Calculated properties

Mg3SnS4 [P4/mmm] by CHGNet 0.3.0 (machine-learned potential) -> average volume per atom 20 A^3/atom
TeSe2 [C2], -0.8% uniaxial strain along [010] by HSE06+D3 -> average volume per atom 30 A^3/atom
Pt2Au [#139] by DFT-r2SCAN -> average volume per atom 16 A^3/atom
Mn5Si [#155] by WC -> average volume per atom 11 A^3/atom
ordered Cd0.5Mg0.5S0.75Se0.25 [#25], at 2 GPa by DFT (LDA) (remark: doubtful: the cell isn't fully relaxed) -> average volume per atom 23 A^3/atom
NaGaVO4 [I-4] by DFT-r2SCAN -> average volume per atom 15 A^3/atom
ordered In0.5Ga0.5Se [#2] by DFT-r2SCAN -> average volume per atom 28 A^3/atom
Ru2Ir2Co [Immm] by PET-OMat-S (machine-learned potential) -> average volume per atom 14 A^3/atom
B2NP [P-4m2] by DFT-r2SCAN -> average volume per atom 9 A^3/atom
YTi2Co2 [Fmmm] by BEEF-vdW -> average volume per atom 17 A^3/atom
BaAgSO [#47] by HSEsol -> average volume per atom 21 A^3/atom
CoMo3 [#71], +0.5% uniaxial strain along [001] by r2SCAN+rVV10 -> average volume per atom 15 A^3/atom
ScHfZnSn [#99] by DFT-r2SCAN -> average volume per atom 20 A^3/atom
TaNbMoAu [F-43m] by DFT-r2SCAN -> average volume per atom 17 A^3/atom
MgZr3N [#47], -3.6% uniaxial strain along [100] by DFT-r2SCAN -> average volume per atom 19 A^3/atom
BaCaO2 [P63/mmc] by N12 -> average volume per atom 17 A^3/atom
Ni2AuIn [#123] by rev-vdW-DF2 -> average volume per atom 15 A^3/atom
TiIn3 [#139] by optB88-vdW -> average volume per atom 22 A^3/atom
Ga2AlPAs2 [#8] by PET-OMAD-S (machine-learned potential) -> average volume per atom 22 A^3/atom
GaAl3P3N [#38] by GFN1-xTB (tight binding) -> average volume per atom 20 A^3/atom
Sc2RuCd2 [#139] by DFT-PBEsol -> average volume per atom 19 A^3/atom
HfPbGe2O8 [#10] by PET-OMat-S (machine-learned potential) -> average volume per atom 12 A^3/atom
KCuCl2 [#122], -1.5% biaxial strain in the (001) plane by r2SCAN+D4 -> average volume per atom 23 A^3/atom
ordered Sc0.5Ga0.25Al0.25N [#82] by MACE-MPA-0 (machine-learned potential) -> average volume per atom 13 A^3/atom